r²SCAN+rVV10 gives gadolinium-doped wurtzite AlN (16.7% of cation sites) ((0001) epitaxial film, +2% biaxial strain, alloy modeled by one Al40Gd8N48 SQS) a crystal density of 4.413 g/cm³, an effective polar phonon wavenumber perpendicular to c of 564 cm^-1 and an effective polar-mode frequency along the c-axis of 498 cm^-1.

r2SCAN predicts that a defect pair of interstitial H and a F atom occupying an O lattice site in θ-Al2O3 (charge 0, at a 3-fold site of O, C1 symmetry, local vibrational mode: the highest of 3, mainly a stretch of Al-H) has a KE(defect H)/KE(mode) of 0.98.

r²SCAN+rVV10 predicts that H2 adsorbed on amorphous Si3N4 with 4.3 NH2 and 4.3 NH per nm², carrying the product of N-H* + Mo(NtBu)2(NMe2)2 → N-Mo(NtBu)2(NMe2)* + HNMe2 (supercell area of 2.33 nm²) (remark: not checked against measurements; one patch of a glass that a learned potential made; the slab has a lower form) has an adsorption energy of the intact molecule, negative when bound of -0.09 eV.

rev-vdW-DF2 gives SiMe3(NHSiMe3) adsorbed on bare TiN(100) (adsorbed as the whole molecule, 0.86 per square nanometre) (remark: the same calculation in r2SCAN+rVV10 missed its lab check) an adsorption energy, defined as E(adsorbate/surface) − E(surface) − E(free adsorbate) of -0.78 eV.

transition-state theory on RPBE//r²SCAN+rVV10 predicts that the reaction Si-H* + BCl3 → Si-BCl2* + HCl (ligand exchange on a hydrogen-ended surface) on H-passivated Si(100)-(2×1), each dimer atom bonded to one H (surface supercell of 1.18 nm²) (remark: not checked against measurements) has a log10(rate/s⁻¹) per free site from the gas at 1 Torr, 100 °C of -24.6, a log10(rate/s⁻¹) per free site from the gas at 1 Torr, 200 °C of -19.0, a log10(rate/s⁻¹) per free site from the gas at 1 Torr, 300 °C of -15.3 and a log10(rate/s⁻¹) per free site from the gas at 1 Torr, 400 °C of -12.7.

r²SCAN+rVV10 predicts that Ru(EtCp)2 adsorbed on bare Co(0001) (adsorbed as the whole molecule, 0.68 per square nanometre) has a surface deformation energy of 0.08 eV, a ΔE_def of the adsorbate of 0.42 eV, an interaction energy between the distorted adsorbate and distorted surface of -1.77 eV and a nonlocal dispersion component of E_ads of -0.90 eV.

r²SCAN+rVV10//rev-vdW-DF2 gives the reaction MoO2(acac)2(g) + 4/3 AlH3(N(CH3)3)(g) → Mo(s) + 4/3 AlH2(acac)(g) + 4/3 N(CH3)3(g) + 10/3 CO(g) + 3 H2(g) (acac: acetylacetonate) (remark: this method missed its lab check, putting depositions too far uphill) a reaction energy (electronic) of 5.07 eV, a thermodynamic driving force as ΔG of reaction at 200 °C, each gas at 1 bar of -0.27 eV, a thermodynamic driving force as ΔG of reaction at 300 °C, each gas at 1 bar of -1.22 eV and a thermodynamic driving force as ΔG of reaction at 400 °C, each gas at 1 bar of -2.17 eV.

PBEsol ΔSCF on r²SCAN+rVV10 geometries predicts that a Ru atom (in C10H9Ru; bonded to 10 C) of the adsorbed product of the step RuCp2 → C10H9Ru* + H* (RuCp2 dissociates at a C-H bond of a ring) on bare Ru(0001) (coverage 0.99 per nm²) (remark: not checked against measurements; the product may have lower forms; less sure for a transition metal in a compound) has a core-level Ru 3d5/2 binding-energy shift (relative to Ru bonded to 10 C in gaseous RuCp2, after adding the adsorbate-free surface's work function) of -0.44 eV.

ωB97M-V//ωB97X-D3(BJ) predicts that the gas-phase dissociative ionization e⁻ + HfCp(OMe) → HfCp + OCH3⁺ (rearranged) + 2 e⁻ (remark: not checked against measurements; spin-contaminated) has a thermochemical threshold E_th(0 K) of 12.43 eV.

HISS + transition-state theory with r²SCAN prefactors predicts that interstitial H in amorphous In-Ga-Zn oxide (In:Ga:Zn = 4:2:3) (mean over samples) (remark: a learned potential made the glass; the activation energy is too high, to judge by measurements) has a log₁₀(D / cm² s⁻¹) in charge state +1 at 100 °C of -21.0, a log₁₀(D / cm² s⁻¹) in charge state +1 at 200 °C of -16.7, a log₁₀(D / cm² s⁻¹) in charge state +1 at 300 °C of -13.9 and a log₁₀(D / cm² s⁻¹) in charge state +1 at 400 °C of -11.9.

r²SCAN+rVV10//rev-vdW-DF2 predicts that the reaction Cu(acac)2* → Cu(CH3C(O)CHC(CH2)O)(acac)* + H* on Al-terminated θ-CuAl2(001) precovered with 21.9 Cu per nm² (1.83 nm² cell, acac: acetylacetonate) (remark: the same calculation in rev-vdW-DF2 missed its lab check on clean surfaces' barriers; the surface itself rearranges; the layer rearranges into a lower form than its reference; an adsorbed state may be short-lived; it may split as it lands; counts from the reactant's rearranged layer; the top may be too high, as its layer is in a higher form than the reactant's; the layer is metastable) has a transition-state energy relative to the adsorbed reactant of 0.86 eV.

r2SCAN gives a silicon dangling bond back-bonded to three silicon atoms near the interface of Si2N2O with Si(001) (1.0 Å into the Si from interface 2, total charge 0, reaction: Si• + HF → Si-F + H) (remark: one path at one site in one model; a route with other bond changes is lower; the released atom ends up bonded, not free; only H's modes are counted; not checked against measurements) a vibrational zero-point term in the forward activation barrier for ¹H of -0.176 eV, a forward-barrier shift from zero-point motion with deuterium of -0.125 eV, a zero-point contribution to the barrier of the back reaction with hydrogen of -0.110 eV, a zero-point shift of the backward barrier, ²H of -0.078 eV, a ΔZPE of reaction for H of -0.066 eV and a zero-point energy contribution to ΔE of reaction, with deuterium of -0.047 eV.

r2SCAN gives an O atom (bonded to 2 In and 1 Ga; 2.67 Å from the defect) at interstitial H (charge -1; as a hydroxyl; nearest metals Zn at 2.3 Å, Ga at 2.3 Å, In at 2.5 Å, Ga at 2.8 Å and In at 2.8 Å) in a-InGaZnO4 (cooling rate 3 K/ps) (remark: such values missed their lab check; a learned potential made the glass; it may ionize in a larger cell; metals trap two of the electrons, and in HSE06 such forms are almost never as stable as charge +1) a C_Q (e²qQ/h) of ¹⁷O of 5.06 MHz and a η_Q of 0.43.

HSE06 predicts that a-In-Ga-Zn-O (In:Ga:Zn = 1:3:2) containing an H_i defect (168-atom model no. 8, E_F = E_CBM, chemical potential from ½H2) (remark: a learned potential made the glass; not checked against measurements; includes a lasting rearrangement of the glass) has a formation energy E_f at the most favorable site for OH with two neighboring trapped electrons at charge -1 of -0.65 eV.

LC-ωPBE-D3(BJ)/SMD//B3LYP-D4 predicts that the aqueous cleavage of the Si-H bond of Si(NH2)3-H (a cluster model of hydrogen-rich nitride or polysilazane) by OH⁻ (3 extra explicit H2O, [etchant] = 1 M, associative pathway) (remark: this method missed its lab check) has a Gibbs free energy change from the separated reactants to the product complex at 25 °C of -70.0 kJ mol⁻¹.

CCSD(T)//ωB97X-D3(BJ) gives the gas-phase ion-pair formation e⁻ + SiF3(SMe) → SiF2(SMe)⁺ + F⁻ + e⁻ (remark: not checked against measurements) a thermochemical threshold E_th(0 K) of 11.09 eV.